DFT results

[HSE06] interstitial H near the interface of monoclinic HfO2(001) on amorphous SiO2, 0.2 Å into the amorphous SiO2 from interface 2, bonded to 1 O at charge +2, bonded to 1 Hf + 1 Si at charge -1 (remark: one site in one model; this method missed its lab check): height of the +1/-1 charge-state transition level above the valence band maximum of monoclinic HfO2 = 4.19 eV, (+1/-1) charge transition level below the CBM of monoclinic HfO2 = 1.49 eV, trap energy ET − EV for the +1/-1 transition, with respect to the a-SiO2 valence band = 4.80 eV, trap level (+1/-1) below EC of a-SiO2 = 2.67 eV